DFT results

AlLuSi (Cmcm)
functional: DFT-PBEsol
remark: not checked against measurements
Fermi surface area summed over both spins: 16.8 Å⁻²
mean Fermi velocity: 7.17 ×10⁵ m/s
density of states at the Fermi level: 0.284 states/(eV atom)

α-tungsten monoboride (I4_1/amd)
functional: DFT (r2SCAN)
remark: not checked against measurements
Fermi surface area summed over both spins: 29.2 Å⁻²
mean Fermi velocity: 7.46 ×10⁵ m/s
density of states at the Fermi level: 0.277 states/(eV atom)